Calculated properties

Compound & System & Functional & Remark & avg. ICOHP (Ir–Ir back bonds, intact), before modification, surface Ir binding 1 added O [eV] & avg. ICOHP (Ir–Ir back bonds, intact), after modification, surface Ir bound to 1 added O [eV] \\
\hline
O-covered Ir(100) at a coverage of 27.2 O atoms/nm², starting from the clean surface & 1.18 nm² surface cell & r2SCAN+rVV10 & a rebuilt layer, which a real surface needn't reach; from a provisional projection & -1.40 & -1.43 \\